Computed values

[r2SCAN ΔSCF] Si, pair made of the hydrogen interstitial and a substitutional bismuth impurity (H_i–Bi_Si), charge 0, atom: Si with 1 H at 1.54 Å, 3 Si at 2.33 Å and 1 Bi at 2.90 Å, 1.5 Å from the defect (remark: such values missed their lab check; one k-point can split like atoms by about 0.3 eV; the frozen core may make Si's shifts 10 to 20% too large): initial-state term of ΔEB(Si 2p) (defective minus perfect crystal) = -0.15 eV, screening contribution to the Si 2p binding-energy shift with respect to the pristine crystal = 0.03 eV